First-principles data

Calculations on Ta_{Hf}–Y_{Hf} in monoclinic hafnium oxide (charge 0) with DFT-r2SCAN (remark: such values missed their lab check) yield an initial-state O 1s binding-energy shift from the perfect crystal (one atom 3.0 Å from the defect's centre, the lower in value of 2 sorts there) of -0.13 eV, an initial-state O 1s binding-energy shift from the perfect crystal (one atom 3.0 Å from the defect's centre, the higher in value of 2 sorts there) of 0.28 eV, an initial-state O 1s binding-energy shift from the perfect crystal (one atom 3.3 Å from the defect's centre) of -0.29 eV, an initial-state O 1s binding-energy shift from the perfect crystal (one atom 3.7 Å from the defect's centre) of 0.23 eV, an initial-state O 1s binding-energy shift from the perfect crystal (one atom 3.8 Å from the defect's centre) of -0.24 eV and an initial-state O 1s binding-energy shift from the perfect crystal (one atom 4.0 Å from the defect's centre) of 0.33 eV.